Simulation summary

Task: estimate the rev-vdW-DF2 result for the reaction Ni(iPr-amd)* → Ni(CH3CH(CH2)NC(CH3)NCH(CH3)CH3)* + H* on Al/Ni-terminated NiAl(110) (iPr-amd: N,N'-diisopropylacetamidinate) (remark: this method missed its lab check; the barrier may be too low, as DFT didn't follow the whole path).
Answer: reaction barrier measured from the adsorbed reactant 0.75 eV

Q: What does optB88-vdW//rev-vdW-DF2 give for the reaction SiClI3* → SiClI2* + I* on Co/Si-terminated CoSi(100) (remark: the same calculation in rev-vdW-DF2 missed its lab check; an adsorbate has partly split)?
A: The reaction barrier measured from the adsorbed reactant is 0.03 eV.

Task: estimate the r2SCAN+rVV10//rev-vdW-DF2 result for MoOBr(ads) → MoBr(ads) + O(ads) on the Mo(321) surface (remark: the same calculation in rev-vdW-DF2 missed its lab check; the barrier may be far too high, as the path may not begin at the reactant's lowest pose).
Answer: reaction barrier measured from the adsorbed reactant 0.63 eV

Q: What does rev-vdW-DF2 give for the surface dissociation step HCO* + * → CH* + O* on N/Ti-terminated TiN(100) (remark: this method missed its lab check)?
A: The reaction barrier measured from the adsorbed reactant is 0.83 eV.

Q: What does RPBE//rev-vdW-DF2 give for the reaction cyclo[C(CH3)(NCH3)N(CH3)Si]* → SiN(C(CH3)(NCH3))(CH3)* on Ir(111)?
A: The reaction barrier measured from the adsorbed reactant is 0.52 eV.

Q: What does optB88-vdW//rev-vdW-DF2 give for SiF<sub>4</sub>* -> SiF<sub>3</sub>* + F* on IrSi(011) with Si termination, in the b < a < c setting (remark: the same calculation in rev-vdW-DF2 missed its lab check)?
A: The reaction barrier measured from the adsorbed reactant is 0.65 eV and the apparent activation barrier, referenced to the gas-phase reactant is 0.33 eV.

Task: estimate the RPBE//rev-vdW-DF2 result for the reaction CH3NC(CH2)O* → CH3NC(CH)O* + H* on Ru(10-11).
Answer: reaction barrier measured from the adsorbed reactant 0.38 eV

Q: What does RPBE//rev-vdW-DF2 give for the reaction SiN(CH3)2* → N(CH3)2* + Si* on Si-terminated PtSi(011) (axes b < a < c)?
A: The reaction barrier measured from the adsorbed reactant is 0.15 eV.

Q: What does r2SCAN+rVV10//rev-vdW-DF2 give for the surface dissociation step CH<sub>3</sub>I* + * → CH<sub>3</sub>* + I* on Ni/Si-terminated NiSi(111) (remark: the same calculation in rev-vdW-DF2 missed its lab check)?
A: The reaction barrier measured from the adsorbed reactant is 0.65 eV and the apparent activation barrier, referenced to the gas-phase reactant is -0.05 eV.

Task: estimate the optB88-vdW//rev-vdW-DF2 result for the elementary step HCN* + * → CH* + N* on NbSi<sub>2</sub>(10-12) with Si termination (remark: the same calculation in rev-vdW-DF2 missed its lab check; the barrier may be far too high, as the path may not begin at the reactant's lowest pose).
Answer: reaction barrier measured from the adsorbed reactant 0.93 eV and apparent activation barrier, referenced to the gas-phase reactant -1.19 eV

Task: estimate the optB88-vdW//rev-vdW-DF2 result for the Ni(111)-mediated conversion of the SiOC(CH<sub>3</sub>)(CHC(CH<sub>3</sub>)(O)) adsorbate to acetylacetonate and Si adspecies (acac: acetylacetonate) (remark: the same calculation in rev-vdW-DF2 missed its lab check).
Answer: reaction barrier measured from the adsorbed reactant 0.65 eV

Task: estimate the optB88-vdW//rev-vdW-DF2 result for the SiClCH2CHCH2* → CH2CHCH2* + SiCl* step on the Ni-terminated (100) facet of δ-Ni2Si, indexed with b < a < c (remark: the same calculation in rev-vdW-DF2 missed its lab check; the surface itself rearranges).
Answer: reaction barrier measured from the adsorbed reactant 0.70 eV